First-principles data

Q: What does HSE06 give for CdGeTe₄Tl₂ (I4̄2m, #121)?
A: The calculated energy gap is 0.71 eV.

Task: estimate the r2SCAN+rVV10 result for As₂BeK₄ (R3̄m, #166).
Answer: calculated energy gap 1.30 eV

Task: estimate the r2SCAN+rVV10 result for KSbZn (P6₃/mmc, #194).
Answer: calculated energy gap 1.08 eV

Task: estimate the HSE06 result for Na₂SnF₆ (sodium hexafluorostannate) (P4₂/mnm, #136).
Answer: calculated energy gap 7.71 eV

Q: What does HSE06 give for Na₂TiF₆ (sodium hexafluorotitanate) (P321, #150)?
A: The calculated energy gap is 7.23 eV.

Task: estimate the PBEsol result for elpasolite Cl₆Cs₂LuNa.
Answer: calculated energy gap 5.36 eV